Calculated properties

According to r²SCAN, the (331) face of Dy₂Mo₂O₇ pyrochlore has a surface energy of 1.4 J/m².
According to r²SCAN, the (001) surface of CaCoSi2 (space group P21/m) (no spin) has a surface energy of 1.2 J/m².
At the r²SCAN level, the (110) face of tetragonal GeIn₂S (space group No. 122) shows a surface energy of 0.5 J/m².
According to r²SCAN+rVV10, the (111) face of tetragonal In₂SeSn (space group No. 122) has a surface energy of 0.6 J/m².
At the r²SCAN level, the (100) face of monoclinic Al₂Se₃ (space group No. 9) (remark: may be polar) shows a surface energy of 0.5 J/m².
At the r²SCAN level, the (103) face of orthorhombic AsGePZn (space group No. 24) (remark: may be polar) shows a surface energy of 0.9 J/m².
At the r²SCAN+rVV10 level, the (011) face of behoite (BeH₂O₂) shows a surface energy of 0.8 J/m².
According to r²SCAN, the (310) face of cubic antiperovskite ClLi₃O has a surface energy of 0.7 J/m².
At the r²SCAN+rVV10 level, the (100) surface of zinc-blende CdSe (space group F-43m) shows a surface energy of 0.6 J/m².
According to r²SCAN, the (001) surface of Ca5V3O12 (space group Pnma) has a surface energy of 0.7 J/m².
At the r²SCAN level, the (11-20) face of hexagonal Ba₃PSb₂ (space group No. 189) (remark: may be polar) shows a surface energy of 0.6 J/m².
According to r²SCAN, the (0001) face of rhombohedral CoFe₆ (space group No. 166) has a surface energy of 2.8 J/m².
According to r²SCAN, the (01-15) face of rhombohedral ordered Hf₁.₅Zr₀.₅C (space group No. 166) has a surface energy of 2.1 J/m².
At the r²SCAN+D4 level, the (110) face of monoclinic C₆N₄ (space group No. 14) shows a surface energy of 0.2 J/m².
According to r²SCAN+rVV10, the (11-20) face of hexagonal SeTe₂ (space group No. 186) has a surface energy of 0.3 J/m².
According to r²SCAN, the (310) face of cubic F₃Mg₃N (space group No. 221) has a surface energy of 1.2 J/m².